{"compound": "(101) surface of α-cristobalite SiO2 with 4.9 Q³ silanols/nm²", "system": "band of the Si-O stretch of OH bonded to Hf and Si (one mode per cell) at the reacting site after the step O-SiMe3* + HfCl4 → O-HfCl3* + SiMe3Cl (earlier: SiMe3(NMe2) binds at O-H and loses NMe2 as HNMe2), 1.6 nm² cell", "method": "rev-vdW-DF2", "remark": "not checked against measurements; the product may have lower forms; less sure, as it couples to atoms that were held", "IR intensity per cell with the field normal to the surface [km/mol]": 31}